Computed values

## CF4 adsorbed on Ir(111), with a quarter layer of O in fcc hollows (2×2), coverage 0.98 per nm², intact
r2SCAN+rVV10 results
shortest nonbonded distance from F of the adsorbed species to Ir of the substrate surface: 3.02 angstrom
largest Δr(C–F) upon adsorption: 0.010 angstrom